| compound | method | calculated smallest valence-to-conduction band separation at the same k-point [eV] | calculated band gap in the presence of spin-orbit coupling [eV] | lab value |
|---|---|---|---|---|
| stannite Cu2HgSnSe4 | HSE06 | 0.30 | 0.22 | band gap = 0.17 eV (stannite, 300 K, direct), band gap = 0.17 eV (tetragonal) |